Within B3LYP-D4/C-PCM, the first transition state in the aqueous cleavage of the In-O bond of In(OH)2(H2O)-OZn(OH)(H2O)2 (a cluster model of an oxide of In, Ga, Zn or Sn, such as IGZO or ITO) by HF (3 further explicit waters, etchant at 1 mol/L, a path on which the metal first binds the new group; at this point: In-F forms) is found to have an angle between the forming bond and the bond to the leaving group of 93 degrees.
H2O* → OH* + H* on Mo(110) already carrying 12.5 × 10¹⁴ CO/cm² (periodic surface cell of 1.12 square nanometres) was studied in RPBE//rev-vdW-DF2, where its reverse activation barrier from the separately adsorbed products equals 1.41 eV and its energy of the transition state less that on the clean surface, both relative to the gas equals 1.18 eV.
solid CB4F6O (SMILES [O+]#C[B-](B(F)F)(B(F)F)B(F)F) (molecular crystal in the P21/c structure, primitive cell of 8 formula units) was studied in PBE0-D4//rev-vdW-DF2 (remark: the same calculation in rev-vdW-DF2 missed its lab check on differences between like compounds; melting and decomposition are ignored), where its log10 of the vapor pressure in Pa (-75 °C) equals -0.9, its log10 of the vapor pressure in Pa (-25 °C) equals 2.5, its log10 of the vapor pressure in Pa (25 °C) equals 4.8 and its sublimation temperature at a vapor pressure of 1 Torr equals 241 K.
Within r2SCAN on rescaled PBEsol geometries, a free-standing 1.84 nm thick (11-20) film of Co (space group P63/mmc) (15 atomic layers, 300 K, current along [1-100]) (remark: not checked against measurements; a lower magnetic state may have been missed) is found to have a ballistic conductance per width (Fermi level shifted by -0.2 eV) of 19.9 G₀/nm, a ballistic conductance per width (Fermi level shifted by -0.1 eV) of 20.5 G₀/nm, a ballistic conductance per width (Fermi level shifted by +0.1 eV) of 20.2 G₀/nm and a ballistic conductance per width (Fermi level shifted by +0.2 eV) of 21.3 G₀/nm.
Within r2SCAN+rVV10, the reaction Si-O + HCl → Si-Cl + H-O of one molecule with one Si-O bond in densified SiO2 glass (one scissile bond of 1.64 Å selected for a low-lying transition state, with 4 O around the target Si and 2 Si around the leaving O, whose other bond is at 133° to it) (remark: this method missed its lab check on reaction energies; the glass is a bond-switching model) is found to have a free energy of reaction (each gas at 1 bar, 25 °C) of 0.93 eV, a free energy of reaction (each gas at 1 bar, 400 °C) of 1.50 eV and a free energy of reaction (each gas at 1 bar, 900 °C) of 2.23 eV.
The etch step (*Si)3CH + O(g) → (*Si)3C• + OH(g) (O• taking H) on 4H-SiC(000-1), with one H on each top C atom (0.98 nm² cell) was studied in r2SCAN+rVV10 (remark: this method missed its lab check on barriers; on the hexagonally stacked one of this polytype's two terraces; semilocal DFT tends to lower or remove radicals' barriers; the gas has taken charge in one state, which semilocal DFT tends to put too low), where its activation barrier (from the adsorbed state) equals 0.05 eV.
a Pca2_1 Hf0.5Zr0.5O2(111) ferroelectric capacitor with Ir(111) electrodes under short-circuit boundary conditions (6 cation planes thick, ordered alloy, fcc Ir strained to fit the film, abrupt single-domain model, polarization counted from cubic fluorite, with 1/2 O added and 1/2 H added for each outermost cation at its top interface, polarized toward the top interface) was studied in PBEsol with a finer k-mesh on r2SCAN+rVV10 geometries (remark: the same calculation in HSE06 missed its lab check), where its electron barrier (interface that the polarization points away from) equals 1.93 eV, its electron barrier (interface that the polarization points toward) equals 2.56 eV, its hole barrier (interface that the polarization points away from) equals 2.09 eV and its hole barrier (interface that the polarization points toward) equals 1.47 eV.
gaseous AsH2(hmds)⁺ (doublet, cation of: (bis(trimethylsilyl)amino)arsine) was studied in ωB97X-D3(BJ), where its As-H distance (center to ligand) equals 1.506 Å, its As-N distance equals 1.778 Å, its H-As-H angle equals 102 degrees, its smallest H-As-N angle equals 103 degrees and its largest H-As-N angle equals 104 degrees.
Within DD-PBE0 on HSE06 geometries, tungsten at the indium position paired with antisite zinc on the gallium sublattice in Ga1 In1 O4 Zn1 (space group P2/m) (Ga and Zn ordered in rows, charge 0, spin 1, on the In site with 6 O at a mean 2.19 Å, about Cs symmetry, nucleus: In with 6 O at 2.14 to 2.21 Å, 3.32 Å from the atom with the most spin, mean of 2 alike) (remark: sensitive to the k-mesh; the isotropic part lacks core polarization) is found to have an isotropic ¹¹⁵In hyperfine coupling a of 271 MHz and an axial ¹¹⁵In hyperfine coupling b (A∥ = a + 2b) of 3.00 MHz.
Rh on Mo's site in 2H-MoTe2 (space group P63/mmc) (with the pure elements as reservoirs) was studied in rev-vdW-DF2 with HSE06 band edges (remark: not checked against measurements), where its formation energy with Fermi level in mid gap equals 1.24 eV and its most stable charge with Fermi level in mid gap equals 0.00 e.
Within r2SCAN+rVV10, single Re atom on freestanding 1T-ZrS2 monolayer with two S vacancies at nearest sites on opposite faces (at the relaxed adatom position) (remark: this method missed its lab check) is found to have a distance from the sheet's mid-plane of 1.57 Å.
Within rev-vdW-DF2, an ordered monolayer of the phosphonic acid C6H6F9O3P (R-PO(OH)2 → RPO3H* + ½ H2, R = 1H,1H,2H,2H-perfluorohexyl) on clean Ir(111) single-crystal surface (areal density 2.62 nm⁻², 1-molecule supercell) is found to have a number of gauche bonds in the tails of 0 per cell, a mean number of bonds to the surface of 2 per molecule and a mean bond length from the molecule's O to the surface's Ir of 2.12 Å.
Within PBEsol on r2SCAN geometries, substitutional Ge on the Ta site in amorphous TaC (mean of the per-site values) (remark: not checked against measurements; a learned potential made the glass; sites were chosen for an easy hop of the host's atom) is found to have a barrier to hop into a neighbouring Ta vacancy of 0.26 eV.
Within HSE06 on r2SCAN+rVV10 geometries, La-doped polar orthorhombic HfO2 (Pca2₁) with La on 12.5% of cation sites and charge-compensating vacancies on 3.12% of O sites (film constrained in plane to the (001) net of the polar phase, biaxially strained by 0%, own lowest-energy orientation, alloy modeled by one Hf28La4O62 SQS) (remark: not checked against measurements) is found to have a calculated band gap (counting any defect levels) of 5.45 eV.
An N atom (bonded to 2 Si at 1.62 to 1.65 Å with an angle of 132°; 3.8 Å from the defect's centre; 2.6 Å into the amorphous Si3N4 from the interface) at a Si dangling bond (backed by two N and one O) with As in place of the Si (charge -2; at the interface) in a stack of SiO2/Si3N4 interface was studied in HSE06 ΔSCF (remark: atoms' shifts narrowly missed their lab check; one small model of the interface), where its core-level N 1s binding-energy shift (relative to the mean line inside the amorphous Si3N4 without the defect) equals -2.89 eV.
Within PBEsol (partly with r2SCAN force constants) + T-matrix, the carbon interstitial in alpha-Al2O3 (net charge -2 e) (remark: not checked against measurements; the defect's scattering is probably a little low; a charged defect's resonance can depend on the cell's size) is found to have a lowest resonant phonon-scattering frequency (sharp or broad, from the scattering phase shifts) of 3.6 THz.
Within r2SCAN+rVV10, a shorted capacitor of wurtzite Al0.67Sc0.33N (0001) on W(110) and under Al(111) (8 cation planes thick, ordered alloy with zigzag chains of the rarer cation, bcc W and fcc Al strained to fit the film, abrupt single-domain model, polarized toward the top interface, planes counted from the interface that the polarization points away from) (remark: not checked against measurements) is found to have a density of states at the Fermi level in cation plane 1 of 0.050 per eV per cation, a density of states at the Fermi level in cation plane 2 of 0.0052 per eV per cation, a density of states at the Fermi level in cation plane 3 of 0.00071 per eV per cation, a density of states at the Fermi level in cation plane 4 of 0.00010 per eV per cation, a density of states at the Fermi level in cation plane 5 of 0.00016 per eV per cation and a density of states at the Fermi level in cation plane 6 of 0.00069 per eV per cation.
Within PBEsol, the bromine interstitial in hexagonal La2O3 (lowest-energy structure on the migration pathway) (remark: not checked against measurements) is found to have a lowest principal value of the elastic dipole (positive if it expands the crystal) (charge -1, Fermi level at the valence band top) of 25.4 eV, a middle principal value of the elastic dipole (positive if it expands the crystal) (charge -1, Fermi level at the valence band top) of 26.8 eV and a highest principal value of the elastic dipole (positive if it expands the crystal) (charge -1, Fermi level at the valence band top) of 33.0 eV.
Within ωB97X-D3(BJ), gaseous ScCl3(NCMe)⁻ (doublet, rearranged, anion of: (acetonitrile)trichloroscandium) is found to have a Hirshfeld charge on the Sc atom of 0.37 e, a Hirshfeld charge on each Cl atom of -0.36 e, a Hirshfeld spin population on the Sc atom of 0.22 and a Hirshfeld spin population on each Cl atom of 0.01.
N on O's site near the interface of SiO2 on the polar faces of Al0.25Ga0.75N (2.5 Å into the amorphous SiO2 from interface 2, the N face, (000-1), of Al0.25Ga0.75N against SiO2, at a site bonded to 2 Si, Fermi level at the VBM of Al0.25Ga0.75N, against N2 molecules and O2 molecules) was studied in r2SCAN (remark: one site in one model; not checked against measurements), where its formation energy (charge +1) equals 4.35 eV, its formation energy (charge 0) equals 4.95 eV and its formation energy (charge -1) equals 6.77 eV.
Within r2SCAN + T-matrix and Boltzmann transport, Cd on Si's site in zinc-blende GeSi (space group F-43m) (ordered model, charge -2, no free-carrier scattering, 1e20 defects/cm³) (remark: this method missed its lab check on dopants that give free carriers; the real, disordered material conducts heat much less well) is found to have a mean phonon-defect scattering rate from the force-constant change alone (0.5 THz) of 0.017 ns⁻¹, a mean phonon-defect scattering rate from the force-constant change alone (1 THz) of 0.29 ns⁻¹, a mean phonon-defect scattering rate from the force-constant change alone (1.5 THz) of 1.9 ns⁻¹, a mean phonon-defect scattering rate from the force-constant change alone (2 THz) of 17 ns⁻¹, a mean phonon-defect scattering rate from the force-constant change alone (3 THz) of 110 ns⁻¹ and a mean phonon-defect scattering rate from the force-constant change alone (4 THz) of 64 ns⁻¹.
Germanium at the gallium position paired with indium at the gallium position in wurtzite GaN (space group P6_3mc) (charge +1, atom: Ge with 4 N at 1.86 to 1.89 Å, part of the defect) was studied in PBEsol ΔSCF on r2SCAN geometries (remark: such values missed their lab check), where its core-level Ge 2p binding-energy shift (relative to Ge on Ga's site at charge +1) equals -0.05 eV.
TiBr4* dissociation to TiBr3* + Br* over H-precovered (17.6 nm⁻²), Si-terminated C54-TiSi2(111) (periodic surface cell of 1.36 square nanometres) was studied in harmonic transition-state theory on rev-vdW-DF2 (remark: this method missed its lab check on clean surfaces' barriers; the layer has a lower arrangement that the search missed; the surface itself rearranges; the search may have missed a lower arrangement of the layer; may include a further rebuilding of the surface; may be too fast, as any rise to the separated fragments isn't counted), where its log10 of the reaction probability per collision from the gas (300 °C, if the layer doesn't block it) equals -7.4.
inward boron diffusion at ScSi(010) (Sc-terminated) (c < a < b setting, B at 1.7 nm⁻², most stable surface site → most stable subsurface site ≤ 2.15 Å deep) was studied in r2SCAN+rVV10 on rescaled rev-vdW-DF2 geometries (remark: not checked against measurements), where its overall barrier (without zero-point energy) equals 0.65 eV.